Calculated properties

Task: estimate the harmonic transition-state theory on r2SCAN+rVV10//rev-vdW-DF2 result for the elementary step Rh(CH2CHCH2)3* → Rh(CH2CHCH2)2* + CH2CHCH2* on Rh(111) at an H precoverage of 5.1 nm⁻² (surface cell area 1.57 nm²) (remark: the same calculation in rev-vdW-DF2 missed its lab check on clean surfaces' barriers; any barrier to entering the layer is left out; only an estimate, as no saddle converged; the slab's lower magnetic state isn't used; may be too fast, as any rise to the separated fragments isn't counted).
Answer: common logarithm of the reaction probability per surface collision from the gas phase at 300 °C, layer blocking not included 0.0

Task: estimate the harmonic transition-state theory on rev-vdW-DF2 result for CH3OH* → CH3O* + H* on ethylbenzene-precovered Mo(110) (1.7 molecules/nm²) (1.75 nm² cell, PhEt: ethylbenzene) (remark: this method missed its lab check on clean surfaces' barriers; the search may have missed a lower arrangement of the layer; any barrier to entering the layer is left out).
Answer: common logarithm of the reaction probability per surface collision from the gas phase at 300 °C, layer blocking not included 0.0

Task: estimate the harmonic transition-state theory on optB88-vdW//rev-vdW-DF2 result for N2H4* → NH2NH* + H* on Ir(111) at a MeCp precoverage of 1.9 nm⁻² (surface cell area 1.61 nm²) (remark: the same calculation in rev-vdW-DF2 missed its lab check on clean surfaces' barriers; any barrier to entering the layer is left out).
Answer: common logarithm of the reaction probability per surface collision from the gas phase at 300 °C, layer blocking not included -0.1

Task: estimate the harmonic transition-state theory on optB88-vdW//rev-vdW-DF2 result for the reaction Ru(acac)2(CO)2* → Ru(acac)(CO)2* + acac* on Ru(0001) precovered with 5.7 NH per nm² (1.59 nm² cell, acac: acetylacetonate) (remark: the same calculation in rev-vdW-DF2 missed its lab check on clean surfaces' barriers; any barrier to entering the layer is left out; DFT didn't follow the whole path; may be too fast, as any rise to the separated fragments isn't counted).
Answer: common logarithm of the reaction probability per surface collision from the gas phase at 300 °C, layer blocking not included 0.0

Task: estimate the harmonic transition-state theory on r2SCAN+rVV10//rev-vdW-DF2 result for the reaction Cu(dmap)2* → Cu(CH3N(CH3)CH2C(CH3)O)(dmap)* + H* on Al-terminated θ-CuAl2(001) precovered with 15.9 Al per nm² (1.83 nm² cell, dmap: 1-dimethylamino-2-propoxide) (remark: the same calculation in rev-vdW-DF2 missed its lab check on clean surfaces' barriers; may be too fast, as any rise to the separated fragments isn't counted).
Answer: log10 of the fraction of gas-phase collisions with the surface that lead to reaction at 300 °C 0.0

Q: What does harmonic transition-state theory on RPBE//rev-vdW-DF2 give for the elementary step Si3H8* + * → SiH3SiH2* + SiH3* on Si-terminated CoSi2(111)?
A: The log10 of the fraction of gas-phase collisions with the surface that lead to reaction at 300 °C is -15.9.

Task: estimate the harmonic transition-state theory on optB88-vdW//rev-vdW-DF2 result for F loss from SiF2* to give SiF* and F* on the Si-terminated (111) facet of C54-type TiSi2 already carrying 17.6 Si adatoms per nm² (surface cell area 1.36 nm²) (remark: the same calculation in rev-vdW-DF2 missed its lab check on clean surfaces' barriers; the layer has a lower arrangement that the search missed; the barrier may be far too high, as the path may not begin at the reactant's lowest pose; the surface itself rearranges; the layer rearranges into a lower form than its reference; the search may have missed a lower arrangement of the layer).
Answer: log10 of the fraction of gas-phase collisions with the surface that lead to reaction at 300 °C 0.0

Q: What does harmonic transition-state theory on RPBE//rev-vdW-DF2 give for the reaction SiH3OC(CH3)(CHC(CH3)(O))* → SiH2OC(CH3)(CHC(CH3)(O))* + H* on Sc/Si-terminated ScSi(010) (axes c < a < b) (remark: it probably has a faster way to split)?
A: The log10 of the fraction of gas-phase collisions with the surface that lead to reaction at 300 °C is 0.0.

Task: estimate the harmonic transition-state theory on RPBE//rev-vdW-DF2 result for the surface reaction SiH3Cl(a) → SiH2Cl(a) + H(a) on the Si termination of hexagonal MoSi2(10-11) (remark: the saddle is mainly another motion than the bond's breaking; further bonds break past the saddle).
Answer: log10 of the fraction of gas-phase collisions with the surface that lead to reaction at 300 °C -7.5